Crystal	Space group	Theory	Result
rhombohedral Fe₉Hf₂Y	R-3m	r²SCAN	4d orbital population per Y atom (occupied states) 2.4; band center ε_4d − E_F of occupied Y states -2.29 eV; 5d orbital population per Hf atom (occupied states) 3.1; band center ε_5d − E_F of occupied Hf states -2.27 eV; 3d orbital population per Fe atom (occupied states) 6.8; band center ε_3d − E_F of occupied Fe states -2.31 eV
Y6As3PS2	C2/m	r²SCAN	4d orbital population per Y atom (occupied states) 2.0; 4s orbital population per As atom (occupied states) 1.5; band center ε_4s − E_F of occupied As states -11.25 eV; 4p orbital population per As atom (occupied states) 4.0; band center ε_4p − E_F of occupied As states -3.11 eV; 3p orbital population per P atom (occupied states) 4.0
orthorhombic BiO₆Y₃	Cmc2₁	r²SCAN	2p orbital population per O atom (occupied states) 5.0; occupied O 2p band centre relative to the VBM -2.69 eV
monoclinic Al₂Ni₄Sc₃	C2/m	r²SCAN	3d orbital population per Sc atom (occupied states) 1.9; band center ε_3d − E_F of occupied Sc states -2.11 eV; 3d orbital population per Ni atom (occupied states) 8.9; band center ε_3d − E_F of occupied Ni states -2.11 eV; 3p orbital population per Al atom (occupied states) 2.7; band center ε_3p − E_F of occupied Al states -2.94 eV